With DFT-r2SCAN, we obtain for Y2In2Al in C2/m an elastic shear modulus of 38.3 GPa, a tensile modulus of 96.6 GPa, a Poisson coefficient of 0.26, a density of 5.72 g/cm^3, a bulk modulus of elasticity of 67.0 GPa and a universal elastic anisotropy index of 0.76.
With DFT-r2SCAN, we obtain for monoclinic intermetallic Mg6ZnGa2 in C2/m, monoclinic an elastic shear modulus of 12.0 GPa, a tensile modulus of 33.1 GPa, a Poisson coefficient of 0.38, a density of 3.31 g/cm^3, a bulk modulus of elasticity of 47.4 GPa and a universal elastic anisotropy index of 18.
Calculations on monoclinic intermetallic Hf2Pd3Cu2 in C2/m, monoclinic with DFT-r2SCAN yield an elastic shear modulus of 61.5 GPa, a tensile modulus of 165 GPa, a Poisson coefficient of 0.34, a density of 12.3 g/cm^3, a bulk modulus of elasticity of 168 GPa and a universal elastic anisotropy index of 1.6.
With DFT-r2SCAN, we obtain for RhPdZnGa in P4mm an elastic shear modulus of 56.7 GPa, a tensile modulus of 154 GPa, a Poisson coefficient of 0.36, a density of 10.4 g/cm^3, a bulk modulus of elasticity of 183 GPa and a universal elastic anisotropy index of 2.0.
Calculations on orthorhombic strontium calcium magnesium arsenide (SrCaMgAs2) in Cmc21, orthorhombic with r2SCAN+rVV10 yield an elastic shear modulus of 31.2 GPa, a tensile modulus of 76.2 GPa, a Poisson coefficient of 0.22, a density of 3.81 g/cm^3, a bulk modulus of elasticity of 42.6 GPa and a universal elastic anisotropy index of 0.82.
Calculations on hexagonal intermetallic Zr3Rh2AuAl3 in P-62m, hexagonal with DFT-r2SCAN yield an elastic shear modulus of 70.3 GPa, a tensile modulus of 183 GPa, a Poisson coefficient of 0.30, a density of 7.92 g/cm^3, a bulk modulus of elasticity of 154 GPa and a universal elastic anisotropy index of 0.39.
With DFT-r2SCAN, we obtain for monoclinic intermetallic Ca4Pd2Ag5 in P2/m, monoclinic an elastic shear modulus of 20.1 GPa, a tensile modulus of 53.8 GPa, a Poisson coefficient of 0.34, a density of 6.03 g/cm^3, a bulk modulus of elasticity of 54.5 GPa and a universal elastic anisotropy index of 0.50.
With DFT-r2SCAN, we obtain for rhombohedral intermetallic SrSc2Ni9 in R-3m, rhombohedral an elastic shear modulus of 60.8 GPa, a tensile modulus of 160 GPa, a Poisson coefficient of 0.31, a density of 7.17 g/cm^3, a bulk modulus of elasticity of 143 GPa and a universal elastic anisotropy index of 0.37.
With DFT-r2SCAN, we obtain for monoclinic intermetallic Ca2CuGa3 in Cm, monoclinic an elastic shear modulus of 38.3 GPa, a tensile modulus of 94.6 GPa, a Poisson coefficient of 0.24, a density of 4.83 g/cm^3, a bulk modulus of elasticity of 59.1 GPa and a universal elastic anisotropy index of 0.34.
With DFT-r2SCAN, we obtain for tetragonal intermetallic AgAu14Al in P4/mmm, tetragonal an elastic shear modulus of 16.5 GPa, a tensile modulus of 47.8 GPa, a Poisson coefficient of 0.45, a density of 17.3 g/cm^3, a bulk modulus of elasticity of 151 GPa and a universal elastic anisotropy index of 1.4.
Calculations on tetragonal scandium gold oxide (Sc3AuO) in I4/mcm, tetragonal with DFT-r2SCAN yield an elastic shear modulus of 72.1 GPa, a tensile modulus of 180 GPa, a Poisson coefficient of 0.25, a density of 6.97 g/cm^3, a bulk modulus of elasticity of 121 GPa and a universal elastic anisotropy index of 0.04.
Calculations on rhombohedral intermetallic ScNb3Fe8 in R3m, rhombohedral with DFT-r2SCAN yield an elastic shear modulus of 92.9 GPa, a tensile modulus of 232 GPa, a Poisson coefficient of 0.25, a density of 7.69 g/cm^3, a bulk modulus of elasticity of 156 GPa and a universal elastic anisotropy index of 0.08.
Calculations on orthorhombic N1 O1 Sc4 in Imma, orthorhombic with DFT-r2SCAN yield an elastic shear modulus of 61.0 GPa, a tensile modulus of 155 GPa, a Poisson coefficient of 0.27, a density of 3.71 g/cm^3, a bulk modulus of elasticity of 112 GPa and a universal elastic anisotropy index of 1.3.
Calculations on Mg3V2O8 in Cmce with DFT-r2SCAN yield an elastic shear modulus of 70.7 GPa, a tensile modulus of 177 GPa, a Poisson coefficient of 0.25, a density of 3.52 g/cm^3, a bulk modulus of elasticity of 120 GPa and a universal elastic anisotropy index of 0.06. As measured, it has a density of 3.473 g/cm³ (orthorhombic, calculated from unit cell, X-ray).
Calculations on orthorhombic intermetallic Co2Pd in Pnma, orthorhombic with DFT-r2SCAN yield an elastic shear modulus of 58.6 GPa, a tensile modulus of 160 GPa, a Poisson coefficient of 0.36, a density of 10.1 g/cm^3, a bulk modulus of elasticity of 192 GPa and a universal elastic anisotropy index of 0.59.
With DFT-r2SCAN, we obtain for monoclinic intermetallic PdCu3Au in C2/c, monoclinic an elastic shear modulus of 44.7 GPa, a tensile modulus of 123 GPa, a Poisson coefficient of 0.38, a density of 12.2 g/cm^3, a bulk modulus of elasticity of 165 GPa and a universal elastic anisotropy index of 3.3.
With DFT-r2SCAN, we obtain for CaRu2As2 in I4/mmm an elastic shear modulus of 58.6 GPa, a tensile modulus of 148 GPa, a Poisson coefficient of 0.26, a density of 7.19 g/cm^3, a bulk modulus of elasticity of 96.6 GPa and a universal elastic anisotropy index of 0.91.
Calculations on cubic calcium iridium arsenide (Ca4Ir7As6) in Im-3m, cubic with DFT-r2SCAN yield an elastic shear modulus of 76.8 GPa, a tensile modulus of 196 GPa, a Poisson coefficient of 0.28, a density of 11.2 g/cm^3, a bulk modulus of elasticity of 145 GPa and a universal elastic anisotropy index of 0.26.
Calculations on orthorhombic intermetallic ScHf2Fe in Cmcm, orthorhombic with DFT-r2SCAN yield an elastic shear modulus of 31.2 GPa, a tensile modulus of 84.2 GPa, a Poisson coefficient of 0.35, a density of 9.60 g/cm^3, a bulk modulus of elasticity of 94.0 GPa and a universal elastic anisotropy index of 1.8.
With r2SCAN+rVV10, we obtain for tetragonal rubidium sodium selenide (RbNaSe) in P4/nmm, tetragonal an elastic shear modulus of 11.4 GPa, a tensile modulus of 29.4 GPa, a Poisson coefficient of 0.29, a density of 3.42 g/cm^3, a bulk modulus of elasticity of 22.9 GPa and a universal elastic anisotropy index of 0.50.
Calculations on tetragonal intermetallic Rh2CoGa in P4/mmm, tetragonal with DFT-r2SCAN yield an elastic shear modulus of 86.1 GPa, a tensile modulus of 228 GPa, a Poisson coefficient of 0.32, a density of 10.5 g/cm^3, a bulk modulus of elasticity of 216 GPa and a universal elastic anisotropy index of 0.81.
With DFT-r2SCAN, we obtain for hexagonal ordered Mg2PtGa0.5Al0.5 in P-6m2, hexagonal an elastic shear modulus of 54.8 GPa, a tensile modulus of 138 GPa, a Poisson coefficient of 0.26, a density of 6.85 g/cm^3, a bulk modulus of elasticity of 94.0 GPa and a universal elastic anisotropy index of 0.14.
With DFT-r2SCAN, we obtain for cubic ordered Mg0.5Zn0.5Co2S4 in F-43m, cubic an elastic shear modulus of 53.1 GPa, a tensile modulus of 137 GPa, a Poisson coefficient of 0.29, a density of 4.27 g/cm^3, a bulk modulus of elasticity of 111 GPa and a universal elastic anisotropy index of 0.38.
With DFT-r2SCAN, we obtain for orthorhombic intermetallic Sc5ZrZn6 in Cmmm, orthorhombic an elastic shear modulus of 46.2 GPa, a tensile modulus of 118 GPa, a Poisson coefficient of 0.27, a density of 5.31 g/cm^3, a bulk modulus of elasticity of 86.4 GPa and a universal elastic anisotropy index of 2.0.